DFT results

compound & space group & case & method & remark & result \\
\hline
Si(110), with one H on each top Si atom & - & etch step (*Si)(*SiH)SiCl2 → the surface without it + SiCl2(g) (SiCl2 leaving; once the site has reacted with 1 HCl), 1.25 nm² cell & r2SCAN+rVV10 & its k-points omit Γ, so the gap may be too wide & E_LUMO of the reacted slab (E_vac = 0, any gas product removed) -3.47 eV \\
SiCl₄/diamond(100)-2×1 (bare, symmetric dimers) & - & coverage 0.99 per nm², reacted: split into SiCl3 (on C) and Cl (on C), 1 Si-Cl bond opened & rev-vdW-DF2//r2SCAN+rVV10 & the same calculation in r2SCAN+rVV10 missed its lab check; other products may be lower & reactive adsorption energy from the gas (negative if exothermic) -1.93 eV \\
free-standing (112̄0)-cut membrane of corundum-structured Al₂O₃ (R3̄c) comprising 4 cationic layers & - & indexed on a 4.8 × 4.8 × 13.0 Å cell, bare & r2SCAN+rVV10 & not checked against measurements & surface formation energy (mean of both faces) 2.53 J/m²; energy relative to the bulk α (corundum, R-3c) phase 700.5 meV per cation; absolute vacuum-level difference between the two surfaces 0.00 eV \\
Ar–Zr pair (neutral atoms, isolated) & - & lowest electronic state found, relative to the separate atoms & scalar-relativistic LDA & not checked against measurements & energy relative to the separated atoms at R = 0.25 Å 7826.3 eV; energy relative to the separated atoms at R = 0.3 Å 5138.5 eV; energy relative to the separated atoms at R = 0.35 Å 3580.2 eV; energy relative to the separated atoms at R = 0.4 Å 2533.8 eV; energy relative to the separated atoms at R = 0.45 Å 1799.2 eV; energy relative to the separated atoms at R = 0.5 Å 1315.1 eV \\
amorphous InGaZnO4 of low density (5.53 g/cm³) & - & O atom (bonded to 2 In and 1 Ga at 1.87 to 2.10 Å), defect-free, quenched sample 2 & r2SCAN & such values missed their lab check; a learned potential made the glass & ¹⁷O quadrupole coupling C_Q (eQV_zz/h) 3.44 MHz; asymmetry parameter η of the electric field gradient tensor 0.37 \\
CH3CH2O adsorbed on Ru(0001) precovered with 1.9 (Cp) per nm² & - & 1.59 nm² cell & rev-vdW-DF2 & - & net atoms-in-molecules (AIM) charge of the adsorbate -0.52 e; work function change upon adsorption, ΔΦ -0.21 eV; ω_max of the adsorbate (harmonic) 3004 cm^-1 \\
a-In–Ga–Zn–O with cation ratio In:Ga:Zn = 3:1:2 & - & Zn atom (bonded to 4 O; to 5 O without the defect; 3.80 Å from the defect) at interstitial H (charge -1; as H on metal; nearest metals Zn at 1.7 Å, Ga at 1.8 Å, In at 2.6 Å, Ga at 3.2 Å and Zn at 3.2 Å) & LAK on r2SCAN geometries & such values missed their lab check; a learned potential made the glass; usually not the lowest form at this charge & C_Q (e²qQ/h) of ⁶⁷Zn -19.5 MHz \\
monoclinic (P21/c) Hf0.5Zr0.5O2 with Sc on 6.25% of the cation sites and compensating vacancies on 1.56% of the O sites & - & clamped to the polar phase's (001) plane at -3% biaxial strain, in its own lowest orientation, one quasi-random Hf15Zr15Sc2O63 cell & r2SCAN+rVV10 & - & mean Born effective charge on Sc atoms 3.91 e; mean Born effective charge on Hf atoms 5.16 e; mean Born effective charge on Zr atoms 5.26 e; mean Born effective charge on O atoms -2.60 e \\
gas-phase dissociative ionization e⁻ + V(iPr)Cl3 → V(iPr)Cl2⁺ + Cl + 2 e⁻ & - & - & PBE0-D3(BJ)//ωB97X-D3(BJ) & not checked against measurements & thermodynamic threshold (T = 0 K) 11.34 eV \\
clean (111) facet of Cu & - & reaction HfCp(NMe2)3 → Hf(C5H5)(NMe2)2* + NMe2* (HfCp(NMe2)3 = (cyclopentadienyl)tris(dimethylamido)hafnium) at a full inhibitor layer of butanethiol (bound by BuSH → C4H9S* + ½ H2; 6.1 per nm²), less one molecule per cell,, 1.48 nm² cell, gas at 10 Pa & transition-state theory on r2SCAN+rVV10 & not checked against measurements; a surface atom is drawn up, over an unknown barrier; from a constrained structure, not a true saddle; its electronic state is in doubt; with estimated vibrations & log10 of the prefactor of the reaction from the adsorbed state in s⁻¹ at 250 °C 9.8; lg(k/s⁻¹) for the reaction starting from the adsorbed state, 250 °C -30.5 \\
monoclinic HfO₂ & - & N_O-Hᵢ associate, on the O site with 4 Hf neighbours at a mean 2.20 Å, net spin 1 μB at charge -1 and 0 μB at charge -2, in a metastable form at charge -1 & HSE06 & one charge is never the lowest (negative U); the pair isn't bound at some charges; the host also self-traps holes; such energies were too low in their lab check & vertical emission energy for radiative capture of a hole by the defect in charge state -2 1.18 eV; vertical excitation energy from the VBM to the defect level, initial charge state -1 4.86 eV \\
NiSi₂ & Fm3̄m & Si randomly substituted for Ni, 12.1 per 100 lattice sites, or 36% of the Ni sites & PBEsol & the lattice partly rebuilt itself on relaxing; a cell changed shape, which a film might not allow & shortest Ni–Ni distance 3.55 Å; minimum Ni–Si nearest-neighbor distance 2.20 Å; shortest Si–Si distance 2.30 Å \\
P2 on the Al/Rh-terminated (110) surface of RhAl & - & - & r2SCAN+rVV10//rev-vdW-DF2 & the same calculation in rev-vdW-DF2 missed its lab check; an adsorbate's atoms are at most weakly bonded to each other & reaction energy of formation from gaseous PH₃ and gaseous H₂ -2.07 eV \\
the gas-phase ion-pair formation e⁻ + ZnEt(nPr) → ZnEt⁻ + nPr⁺ (rearranged) + e⁻ & - & - & CCSD(T)//ωB97X-D3(BJ) & not checked against measurements & thermodynamic threshold (T = 0 K) 9.45 eV \\
O–In pair (neutral atoms, isolated) & - & lowest electronic state found, the interaction energy over the bare nuclei's repulsion & scalar-relativistic r2SCAN & not checked against measurements & φ(r = 1.8 Å) -0.00116 \\
gas-phase dissociation ZrCl2(NEtMe)⁻ → ZrCl(NEtMe) + Cl⁻ & - & - & ωB97M-V//ωB97X-D3(BJ) & not checked against measurements; a ground state's spin is unsure & 0 K dissociation energy 2.69 eV \\